monoclinic hafnium dioxide(001) surface (10.6 Å slab) was studied in HSE06@PBE, where its calculated VBM–CBM gap equals 6.09 eV. In experiments on bulk HfO2 (monoclinic, P21/c), the band gap is 5.7 eV.